r2SCAN+rVV10 run on antipolar Pbca-Hf0.5Zr0.5O2 with 6.25% of the host cations replaced by silicon, clamped to the polar phase's (001) plane at +1% biaxial strain, in its own lowest orientation, one quasi-random Hf15Zr15Si2O64 cell (remark: not checked against measurements) finished: E − E(monoclinic film) = 76.3 meV per formula unit
HSE06 on r2SCAN+rVV10 geometries run on Pca2₁ Hf0.5Zr0.5O2 with 6.25% Al on cation sites, compensated by vacancies on 1.56% of O sites, clamped to the polar phase's (111) plane at +3% biaxial strain, in its own lowest orientation, one quasi-random Hf15Zr15Al2O63 cell (remark: not checked against measurements; the best-oriented polar phase is strongly distorted) finished: E − E(monoclinic film) = 38.1 meV per formula unit